Calculated properties

* Ru15GeB24 (P3m1): DFT (r2SCAN) shear modulus μ 156 GPa, E 400 GPa
* LiNiNbO4 (P4122): hybrid DFT (HSE06) E_f -2.3 eV atom⁻¹
* hexagonal LaZnSn (No. 194): DFT (r2SCAN) theoretical density 6.80 g cm⁻³, energy above the convex hull of competing phases -90 meV/atom, cohesive energy Ec 3.66 eV atom⁻¹, Fermi-level density of states 0.15 per eV per atom
* trigonal Pt17GeO36 (No. 164): optB86b-vdW mean atomic volume 12 Å³ per atom
* orthorhombic Ca4N2S(010) slab (No. 62), atoms: as cut: HSE06, as a correction to r2SCAN+rVV10 ionization energy I from DFT-HSE06 4.34 eV, HSE06 electron affinity 1.33 eV
* rhombohedral Ca3Sb2Te2S4 (No. 166): r2SCAN+rVV10 degree of elongation of the equilibrium particle shape 1, flatness of the Wulff polyhedron 3.63, relative area of the most exposed facet family in the Wulff construction 63 %, mean specific surface energy of the Wulff polyhedron 0.30 J m⁻², formation energy of a 5-nanometer particle -1.323 eV atom⁻¹, ECS sphericity 0.66
* K2Cu2Te5 (Cmcm), (010) surface: RPBE (remark: relaxed again to a volume 11% larger than its try's) E_ads(O) from RPBE 1.161 eV, energy of adsorption of OOH (GGA-RPBE) 3.47 eV, RPBE ΔΔE_ads (O − OOH) -2.31 eV
* tetragonal ordered Cd0.125Zn0.875SnAs2 (No. 82): HSEsol E_f -0.2 eV atom⁻¹
* trigonal Sr3Ga3Ge2NbO14 (No. 150): a fit to the RPA's screening (on r2SCAN's bands) screening wavenumber 1.39 Å⁻¹
* Y3Pd7As4 (C2/m): DFT (r2SCAN) magnetic moment per atom 0.0 μB per atom
* monoclinic YAg16In15Se16S16 (No. 5): HSEsol E_f -0.6 eV atom⁻¹
* hexagonal YMnCo3B (No. 191): DFT (r2SCAN) E_f -0.3 eV atom⁻¹
* cubic ordered Mg0.25Cd0.75S (No. 215): hybrid DFT (HSE06) calculated direct band gap 2.70 eV, calculated Eg^SOC 2.68 eV
* PrMoN2 (Pnma): DFT (r2SCAN) E_f -1.1 eV atom⁻¹
* orthorhombic ScNbB3(170) slab (No. 63): DFT (r2SCAN) specific surface energy 2.8 J m⁻²
* tetragonal Mg8Cd23SnSe32 (No. 111): HSEsol magnetic moment per atom 0.0 μB per atom